Calculated properties

DFT (r2SCAN) gives Si: the Si(001) surface with 1 Cl, 1 Ge and 3 H added, structure c76851 an energy relative to the initial configuration of -0.79 eV.
VASP (RPBE) predicts that the Rh$_3$Ru overlayer on Pt(111) with an interlayer of Ru has a d-band center of -1.82 eV, a lowest energy of exchange with the subsurface layer of 0.18 eV, an upward shift of OH from the scaling line of -0.18 eV and an ORR overpotential of 1.57 V.
r2SCAN+rVV10 gives B1 P1 S4 (I$\bar{4}$, No. 82) a net magnetic moment μ of 0.0 μ_B/atom.
DFT (r2SCAN) predicts that Sc$_\text{Si}$ in Al3 C1 N3 Si1 (P3m1, No. 156) has a defect emission linewidth (FWHM) at room temperature of 0.51 eV and a total Huang-Rhys (HR) factor of the defect centre of 6.9.
r2SCAN+rVV10 gives Ca1 Te1 (P6$_3$/mmc, No. 194) a formation energy of -1.9 eV per atom. When Ca1 Te1 (Fm-3m) is measured, the formation enthalpy is -63 kcal/mol, or -1.37 eV/atom.
DFT (r2SCAN) gives Y2CoGa (Fm-3m) a volume per atom of 22 Å³ per atom.
DFT (r2SCAN) predicts that Ca1 Cl1 F6 P1 (P$\bar{1}$, No. 2) has a volume per atom of 15 Å³ per atom.
HSE (33% exact exchange) defect energies in mass action gives GaAs alloyed with 40% AlAs, co-doped with 10^19.75 cm⁻³ Be and 10^19.45 cm⁻³ Te and grown at 900 °C with an anion share of 0.7 a log₁₀ solid solubility (cm⁻³) of 19.85 and a μ − μ$_{sat}$ of -0.0748 eV.
r2SCAN+rVV10 predicts that gamma-GeSe has an interlayer slip barrier per unit area of 1.43 meV/Å^2.
DFT (r2SCAN) predicts that Ba2 La1 Nb1 O7 (Fmm2, No. 42) (no spin) has a volumetric mass density of 6.02 g/cm3 and a cohesive energy of the solid of 6.04 eV per atom.
Our DFT code (PBEsol) gives SiC: 4H-SiC with 2 C added, structure a27456 an energy relative to the initial configuration of -4.52 eV.
Our DFT code (r2SCAN) predicts that Cu-doped ZnTe (10^17.25 cm⁻³) grown at 800 °C with an anion share of 0.85 (remark: an upper limit) has a decimal logarithm of the compensation charge density in cm⁻³ of 12.